PBEsol predicts that ScAlO3 (space group P3m1) (at 10 GPa) has a lowest zone-center optical phonon frequency (negative if imaginary) of 159.7 1/cm.
r2SCAN gives As2 Ba2 Cu3 O2 (space group I4/mmm, #139) (remark: doubtful) a density of states N(E) averaged over approximately EF ± 0.2 eV of 0.450 states/eV per atom.
PBE gives C1 Cr1 Hf4 N4 (space group R3m, #160) (remark: doubtful: it includes the strain energy of another functional's geometry) a ΔEf of -1.47 eV per atom.
PBEsol gives KCaZrBiO6 (space group F-43m) an electron band mass of 0.34 m_0.